## Ba₃La (P6̄m2)
vdW-DF3-opt1 results
remark: without LO-TO splitting
maximum zone-center phonon frequency (no LO-TO splitting): 96 1/cm

## BaLa₂Cu (P4mm)
AM05 results
cell volume per atom: 32.4 Å^3/atom

## LiLuRuH₆ (F4̄3m)
HSEsol+SOC results
calculated smallest direct gap: 4.029 eV

## LaScGeO₅ (C2/c)
r²SCAN results
cell volume per atom: 13.5 Å^3/atom

## Nb₂MoRu₉ (P3̄m1)
LDA results
cell volume per atom: 13.9 Å^3/atom

## scandium polonide (P6₃/mmc)
MS-B86bl results
remark: doubtful: it relaxed to a cell whose proportions differ from the given one's by over 8%
DOS near EF (about ±0.2 eV): 0.827 states/eV per atom
Fermi velocity averaged over the Fermi surface: 2.849 10⁵ m/s

## AlBP₂ (Pmn2₁), uniaxial [001] strain of +0.8%
LDA results
energy relative to the unstrained structure: 0.640 meV/atom
σ (uniaxial, tension positive): 1.708 GPa

## ZrFeRhGa (F-43m)
HSE06 results
calculated smallest direct gap: 0.865 eV
shear modulus (VRH average): 117.2 GPa
Hill-averaged Young's modulus: 292.6 GPa
stiffness matrix element C11: 328.3 GPa
stiffness matrix element C12: 126.6 GPa
stiffness matrix element C44: 129.6 GPa

## GeBiSe₃ (R3̄)
HSE06+D3(BJ) results
effective mass of electrons: 0.13 mₑ

## NaLaS2 (R-3m)
MS0 results
calculated energy band gap: 3.05 eV

## K3ZnF6 (P-1), -3% biaxial strain in the (001) plane
PBEsol results
remark: doubtful: a missing or small moment may come from starting with too little spin, or none
DOS near EF (about ±0.2 eV): 1.000 states/eV per atom

## MgCdSSe (R3m), -2.25% biaxial strain in the (0001) plane
r²SCAN results
energy relative to the unstrained structure: 8.332 meV/atom
⟨σ∥⟩ (tension positive): -2.242 GPa

## Sc2AlSi2 (Immm)
MACE-MPA-0 (machine-learned potential) results
remark: without LO-TO splitting
maximum zone-center phonon frequency (no LO-TO splitting): 409 1/cm

## Pd₄Ga (Cmmm)
PBEsol results
elastic Debye temperature θD: 293.2 K

## Pb2SSe (I41/amd), at 2 GPa
HSE06 results
unit-cell edge length a: 6.006 Å
lattice constant c: 12.00 Å
ρ_calc: 8.064 g/cm^3
nearest-neighbor distance averaged over all atoms: 2.947 Å
shortest S–neighbor distance in the first coordination shell: 2.929 Å
distance from sulfur to the furthest atom in its first coordination sphere: 3.004 Å

## lanthanum fluoride sulfide (P6̄m2)
HSE06 results
calculated energy band gap: 2.57 eV
expt.: LaSF (tetragonal, PbFCl type, P4/nmm): optical gap 3.0 eV (diffuse reflectance)

## ScZrGa₄ (F4̄3m)
MACE-MPA-0 (machine-learned potential) results
E_form: -0.49 eV per atom

## HgZn₅S₄Te₂ (R3)
MS0 results
remark: doubtful: it includes the strain energy of another functional's geometry
E_form: -0.55 eV per atom

## rock-salt NaF (Fm-3m), +3% biaxial strain in the (111) plane
r²SCAN+D3(BJ) results
calculated smallest direct gap: 7.028 eV
expt.: unstrained NaF (Fm-3m): band gap 11.5 eV (approximate)

## Ga₂CS (I4̄2d), (100) biaxial strain, ε = -2.4%
HSEsol results
calculated smallest direct gap: 2.238 eV

## ZnCo₃Al₂ (P4/mmm), same cell size and shape as MgCo₃Al₂
AM05 results
DOS near EF (about ±0.2 eV): 0.438 states/eV per atom

## SrPd₂Ga₃ (P6/mmm)
HSEsol results
DOS near EF (about ±0.2 eV): 0.468 states/eV per atom

## Rb2TaMnF6 (Fm-3m)
PBEsol results
DOS near EF (about ±0.2 eV): 0.424 states/eV per atom
spin polarisation in the vicinity of the Fermi level: -94.29 %
maximum spin magnetic moment on a single atom: 4.117 μB

## Sr2HfO4 (Pbam), +3% biaxial strain in the (001) plane
PET-OMat-S (machine-learned potential) results
lowest optical phonon frequency at Γ (imaginary shown as negative): 53.53 1/cm

## TiPtHg (P4/nmm)
r²SCAN results
ρ_calc: 13.80 g/cm^3
nearest-neighbor distance averaged over all atoms: 2.741 Å
unit-cell edge length a: 3.354 Å
lattice constant c: 9.484 Å
average distance from the Hg site to its 14 nearest neighbors: 3.169 Å

## HfTi₂SnC₄ (P3m1)
optB88-vdW results
remark: doubtful
direction-averaged hole mass mh (harmonic mean): 0.785 mₑ

## Mn₃Pt₂ (P4/mmm), +2% [100] uniaxial strain, lateral dimensions fixed
WC results
remark: not the ground state; doubtful
DOS near EF (about ±0.2 eV): 0.687 states/eV per atom
spin polarisation in the vicinity of the Fermi level: 8.60 %
maximum spin magnetic moment on a single atom: 3.879 μB

## HfZr₂VN₄ (Pmmm)
SevenNet-0 (machine-learned potential) results
bulk modulus B0: 255 GPa

## HfCuZn₄ (P6/mmm)
PBEsol results
remark: without LO-TO splitting
maximum zone-center phonon frequency (no LO-TO splitting): 242 1/cm

## hcp Ar (P63/mmc)
HSE06+D3 results
lowest optical phonon frequency at Γ (imaginary shown as negative): 37.65 1/cm

## Li₄IrCu (I422)
r²SCAN results
E_form: -0.02 eV per atom

## RbBrCl2 (P63/mmc)
PBEsol results
remark: doubtful
direction-averaged hole mass mh (harmonic mean): 2.244 mₑ